We ran PBE on the (1 1 0) face of diaspore (HAlO2) in Pnma (5.5 Å film) and found that its distance between the top and bottom atomic planes of the slab is 8.447 Å and its smallest interatomic separation is 0.982 Å.

When the (0 0 1) face of tetragonal H4 Li4 Rh1 in I4/m (4.0 Å film) is calculated with PBEsol, the distance between the top and bottom atomic planes of the slab is 2.011 Å and the smallest interatomic separation is 1.700 Å.

We ran PBE on the (1 1 0) face of cubic H2 Sr1 in Fm-3m (10.4 Å film) and found that its distance between the top and bottom atomic planes of the slab is 8.237 Å and its smallest interatomic separation is 2.422 Å.

We ran PBEsol on the (110) surface of BaCuInH6 in F-43m (8.1 Å film) and found that its distance between the top and bottom atomic planes of the slab is 7.398 Å and its smallest interatomic separation is 1.576 Å.

When the (0 1 0) face of orthorhombic Fe2 H2 Ti1 Zr1 in Amm2 (6.0 Å film) is calculated with PBE, the distance between the top and bottom atomic planes of the slab is 4.911 Å and the smallest interatomic separation is 1.605 Å.

We ran PBEsol on the (0 0 1) face of tetragonal B1 H4 Na1 in P4_2/nmc (11.6 Å film) and found that its distance between the top and bottom atomic planes of the slab is 10.33 Å and its smallest interatomic separation is 1.231 Å.

When the (11-20) face of rhombohedral Cl1 H1 K2 in R-3m (4.3 Å film) is calculated with PBE, the distance between the top and bottom atomic planes of the slab is 2.492 Å and the smallest interatomic separation is 2.554 Å.

When the (1 1 1) face of delta-TiH2 in Fm-3m (10.2 Å film) is calculated with PBE, the distance between the top and bottom atomic planes of the slab is 9.428 Å and the smallest interatomic separation is 1.897 Å.

We ran PBE on the (11-20) face of hexagonal H2 La1 Ni1 Sn1 in P6_3/mmc (8.9 Å film) and found that its distance between the top and bottom atomic planes of the slab is 7.200 Å and its smallest interatomic separation is 1.592 Å.

When the (001) surface of NiH in Fm-3m (9.2 Å film) is calculated with PBEsol, the distance between the top and bottom atomic planes of the slab is 7.701 Å and the smallest interatomic separation is 1.753 Å.

When the (1 0 0) face of monoclinic Ca1 H4 Mg1 in P2_1/m (5.8 Å film) is calculated with PBE, the distance between the top and bottom atomic planes of the slab is 7.024 Å and the smallest interatomic separation is 1.785 Å.

When the (0001) face of hexagonal GdH3O3 (9.1 Å film) is calculated with PBE, the distance between the top and bottom atomic planes of the slab is 8.694 Å and the smallest interatomic separation is 0.971 Å.

When the (1 0 0) face of tetragonal HfO2 (3.6 Å film) is calculated with PBEsol, the distance between the top and bottom atomic planes of the slab is 1.870 Å.

When the (0 1 0) face of orthorhombic Ag3 H4 Li1 Pd2 in Amm2 (6.9 Å film) is calculated with PBE, the distance between the top and bottom atomic planes of the slab is 5.284 Å and the smallest interatomic separation is 1.694 Å.

We ran PBE on the (0001) face of trigonal Te in P3_121 (17.9 Å film) and found that its distance between the top and bottom atomic planes of the slab is 15.20 Å.

When the (11-20) face of rhombohedral C1 Ge1 Si2 in R3m (8.4 Å film) is calculated with PBEsol, the distance between the top and bottom atomic planes of the slab is 8.273 Å and the smallest interatomic separation is 1.823 Å.

When the (1 1 1) face of cubic Na1 Th3 in Pm-3m (5.7 Å film) is calculated with r2SCAN (remark: doubtful), the distance between the top and bottom atomic planes of the slab is 4.136 Å.

When the (001) surface of rutile GeO2 in P42/mnm (5.8 Å film) is calculated with PBEsol (remark: doubtful), the distance between the top and bottom atomic planes of the slab is 5.818 Å.

We ran PBE on the (11-20) surface of Cs2HF in R-3m (6.6 Å film) and found that its distance between the top and bottom atomic planes of the slab is 4.554 Å and its smallest interatomic separation is 2.847 Å.

We ran PBE on the (0 1 0) face of alpha-ScHO2 (8.1 Å film) and found that its distance between the top and bottom atomic planes of the slab is 6.712 Å and its smallest interatomic separation is 0.993 Å.

We ran PBEsol on the (0 1 0) face of orthorhombic H4 Mn1 Na1 in Cmmm (13.5 Å film) and found that its distance between the top and bottom atomic planes of the slab is 12.59 Å and its smallest interatomic separation is 1.620 Å.

When the (10-10) surface of AgHF2 in R-3m (6.7 Å film) is calculated with PBE, the distance between the top and bottom atomic planes of the slab is 7.299 Å and the smallest interatomic separation is 1.044 Å.

We ran r2SCAN on the (11-20) face of trigonal Ga1 H1 Si1 Sr1 in P3m1 (6.3 Å film) and found that its distance between the top and bottom atomic planes of the slab is 6.231 Å.

When the (11-20) face of rhombohedral Hf2CH in R-3m (9.8 Å film) is calculated with PBEsol, the distance between the top and bottom atomic planes of the slab is 8.167 Å and the smallest interatomic separation is 2.110 Å.

We ran PBEsol on the (0 1 0) face of monoclinic Ge3 Se1 Sn2 Te4 in Cm (4.2 Å film) (remark: doubtful: the k-mesh, or the interpolation on it, may be too coarse) and found that its distance between the top and bottom atomic planes of the slab is 2.309 Å and its smallest interatomic separation is 2.547 Å.

When the (1 0 0) face of monoclinic Ge1 Pd1 Ru1 Si1 in P2_1 (4.8 Å film) is calculated with r2SCAN, the distance between the top and bottom atomic planes of the slab is 3.374 Å.

When the (11-20) face of trigonal Y2CH2 in P-3m1 (5.4 Å film) is calculated with PBEsol, the distance between the top and bottom atomic planes of the slab is 3.552 Å and the smallest interatomic separation is 2.128 Å.